Simulation summary

rev-vdW-DF2 run on Al(CH3)2 on aluminum-terminated RuAl(100) with a pre-existing acetylacetonate (acac) coverage of 2.5 per nm², 1.61 nm² cell, acac: acetylacetonate finished: smallest bond length between Al of the adsorbate and Ru of the surface = 2.58 angstrom, shortest Al-Al bond length at the adsorbate/surface interface = 2.58 angstrom, smallest bond length between C of the adsorbate and Al of the surface = 2.28 angstrom, max. Al-C bond length (adsorbate) = 2.12 angstrom, max. C-H bond length (adsorbate) = 1.11 angstrom